Calculated properties

r2SCAN meta-GGA run on Th3NbIn2Sn3 [Cmcm, #63] finished: formation enthalpy = -0.46 eV atom⁻¹
r2SCAN+U run on Mn2Fe5O12 [R3, #146] finished: D_calc = 5.14 g cm⁻³, formation energy with respect to competing phases = 71 meV atom⁻¹, DOS(EF) = 0.11 per eV per atom